DFT results

clean ($\bar{1}$11)-oriented monoclinic ZrO$_2$ surface, surface Zr atom (bonded to H and 6 O; 1.3 Å below the adsorbate-free surface's top heavy atom) beside reacted SiHMe3 (split into C3H9Si (on O) and H (on Zr)), adsorption density 0.75 nm⁻²; HSE06 ΔSCF on r²SCAN+rVV10 geometries (remark: its lab check passed, but had no case like this; its calibration, in a metal, may not carry over; other products may be lower; less sure for a transition metal in a compound); Zr 3d5/2 binding energy (referenced to the vacuum level of the adsorbate-free surface, calibrated to one measured line): 186.41 eV
amorphous SiO$_2$ surface with OH at an areal density of 4.1 nm⁻², Zr atom (in C4H12N2Zr; bonded to 2 N, and to 2 O of the surface) of the adsorbed product of the step O-H* + O-Zr(NMe2)3* → (O)2Zr(NMe2)2* + HNMe2 (earlier: Zr(NMe2)4 binds at O-H and loses NMe2 as HNMe2), adsorption density 0.69 nm⁻²; PBEsol ΔSCF on r²SCAN+rVV10 geometries (remark: its lab check passed, but had no case like this; one small patch, and a learned potential made the glass; the surface is metastable, as it has a lower form; its calibration, in a metal, may not carry over; the product may have lower forms; less sure for a transition metal in a compound); Zr 3d5/2 binding energy (referenced to the vacuum level of the adsorbate-free surface, calibrated to one measured line): 186.45 eV